Simulation summary

According to r2SCAN+rVV10, AgSe₄Sn₃ [Cmmm, orthorhombic] has a B0 of 62 GPa. At the HSE level, zircon-type AsLuO₄ shows a net spin moment of 0.00 μ_B/atom. At the r2SCAN+rVV10 level, Cu₂GeS₂Te₂Zn [P1, triclinic] (temperature: 300) shows a lattice thermal conductivity along the most conductive direction at room temperature (BTE, r2SCAN) of 7.10 W/m·K, a directionally averaged lattice thermal conductivity κl at room temperature for a monoisotopic composition (Peierls–Boltzmann equation, r2SCAN) of 6.87 W/m·K, a 4-phonon to total scattering rate ratio τ_4ph⁻¹/τ_tot⁻¹ for heat-carrying modes at room temperature (r2SCAN with dispersion correction) of 12.2 %, a κ-weighted median phonon MFP (r2SCAN, BTE, 300 K) of 123.3 nm, a κL along a at room temperature (BTE, r2SCAN) of 6.73 W/m·K and a BTE-calculated b-direction phonon thermal conductivity κph at room temperature in r2SCAN of 6.58 W/m·K. At the r2SCAN+rVV10 level, HfRhZn [Pnma, orthorhombic] shows a volumetric mass density of 11.78 g/cm^3, a formation energy ΔEcp relative to the most competing phases of 77 meV/atom, a cohesive energy of 5.39 eV/atom and a total density of states (TDOS) at EF of 0.48 per eV per atom. At the r²SCAN level, HfP₂Sr [I-42d, tetragonal] shows a volumetric mass density of 4.88 g/cm^3, a formation energy ΔEcp relative to the most competing phases of 319 meV/atom and a cohesive energy of 4.81 eV/atom. At the r²SCAN level, Co₂CuNi₄ [R-3m, rhombohedral] shows a calculated band gap of 0.00 eV. At the HSE level, CaGe₂O₁₀SrTi₂ [P2₁, monoclinic] shows a calculated direct gap Eg^dir of 4.65 eV and a calculated electronic band gap Eg with SOC included of 4.52 eV. According to r2SCAN+rVV10, Ca2La2MgTi3O12 [P1] has a volumetric mass density of 5.12 g/cm^3, a formation energy ΔEcp relative to the most competing phases of 15 meV/atom and a cohesive energy of 6.74 eV/atom. At the r2SCAN+U level, BaMo₂O₁₄P₃ [Cc, monoclinic] shows a heat of formation of -2.46 eV/atom. According to r2SCAN+rVV10, Au₃CaGe [P4/nmm, tetragonal] has an atomic volume of 20.5 Å³/atom. According to rev-vdW-DF2, C₄F₆Hg [P-1, triclinic] has a net spin moment of 0.00 μ_B/atom. At the the bands' velocities (r2SCAN, with PBEsol's spin-orbit correction) level, AlLuSi [Cmcm, orthorhombic] shows a plasma energy ħω_p (r2SCAN) of 4.49 eV. According to Boltzmann equation in PET-MAD, on a structure that the potential relaxed and DFT didn't, Ag₃HfTe₄ [P-43m, cubic] (temperature: 300) has an average phonon linewidth as a percentage of frequency at room temperature from a BTE calculation with a machine learning potential (MLP) of 10.58 %. According to r²SCAN, the Al₃Cu₂(01-11) surface [P-3m1, trigonal] has a WF of 4.23 eV. At the r²SCAN level, ZnSeO3·H2O [P21/c] shows a B0 of 24 GPa. According to r²SCAN, InTe2 [Cmcm] has a heat of formation of -0.29 eV/atom. According to Boltzmann equation in the hybrid HSE06, CaSi2O5 [Pbam] has a coherence (tunnelling) conductivity normalised to total κL at room temperature (HSE06 + BTE) of 4.90 %, a max-to-min anisotropy ratio of the phonon thermal conductivity at room temperature from HSE06 BTE calculations of 1.60, a phonon thermal conductivity κph in the direction where it is lowest, from the Boltzmann equation with HSE06 at room temperature of 11.96 W/m·K, an average phonon linewidth-to-frequency ratio at room temperature from the Boltzmann transport equation with HSE06 of 0.96 % and a HSE06 lattice thermal conductivity κ_lat at room temperature, averaged over x, y and z of 15.27 W/m·K. According to a calculation of effective masses (r2SCAN on HSE06's structure, without spin-orbit coupling), MoO₆Sr₃ [R-3, rhombohedral] has a magnitude of the exchange splitting of the conduction band edge of 0.00 eV, an energy of the next band above the CBM at the same k-point, relative to the CBM of 0.20 eV, a smallest energy separation to the next band among states near the valence band maximum of 0.00 eV, a hole effective mass in the lightest direction of 5.41 m0, a hole effective mass in the heaviest direction of 7.72 m0 and an energy separation between the VBM and the opposite-spin valence band edge of 0.00 eV. According to HSE06+D3, Lu₂SSe₂ [Immm, orthorhombic] has a calculated direct gap Eg^dir of 2.12 eV, a volumetric mass density of 7.24 g/cm^3 and a formation energy ΔEcp relative to the most competing phases of 39 meV/atom. According to anisotropic Eliashberg theory in PBEsol, V3N2 [R-3c] has an anisotropic Eliashberg Tc of 5.5 K. According to r²SCAN, Ca4LaTe5 [I4/m] has a heat of formation of -1.87 eV/atom. Experiment gives ZnGeP2 (I-42d) a formation enthalpy of -96.7 kJ/mol. At the r2SCANh level, chalcopyrite ZnGeP2 [I-42d] shows a heat of formation of -0.30 eV/atom. At the r2SCAN+rVV10 level, the HfRb₂S₃(120) surface [Pnma, orthorhombic] shows a surface energy per unit area of 0.41 J/m^2. According to r²SCAN, C₂UZr [R-3m, rhombohedral] has a B0 of 167 GPa. According to strained cells' levels (r2SCAN, without spin-orbit coupling), tetragonal P₂Zn has a deformation potential constant E1 for electrons of 0.7 eV. According to G₀W₀@r2SCAN, delafossite AgAlO₂ [R-3m, rhombohedral] has a calculated difference between the direct and fundamental G0W0 band gaps without excitonic effects of 1.21 eV. According to Meep, on r2SCAN+rVV10, zinc-blende BiIn has a dense-line contrast of the mask of 93.4 % and a mask's best-focus shift between two pitches of 16.8 nm. At the r²SCAN level, Al₁₂InMg₁₆ [I-43m, cubic] shows a heat of formation of 0.00 eV/atom. According to HSE, MgCdZn2O4 [I-42m] (temperature: 300) has a component of the lattice thermal conductivity tensor along c at room temperature (DFT-HSE06, BTE) of 14.90 W/m·K. According to r²SCAN, K2Te2 [P63/mmc] has a lattice thermal conductivity along the most conductive direction at room temperature (BTE, r2SCAN) of 0.64 W/m·K. At the r2SCAN+rVV10 level, GaSe₂Tl [I4/mcm, tetragonal] shows a net spin moment of 0.00 μ_B/atom. According to r2SCAN+rVV10, the (110) surface of Mg3ZnO4 [Pmn21] has a surface energy per unit area of 1.58 J/m^2.